Calculations on the band of the bend of SiH bonded to three Si (4 modes per cell) at the reacting site before the step H* + H* → H2(g) (at the two atoms of one dimer (Si-H and Si-H)) on otherwise bare Si(001)-2×1 (in-plane cell area of 2.4 nm²) with PBEsol (remark: not checked against measurements) yield an out-of-plane IR intensity per cell of 0.1 km/mol.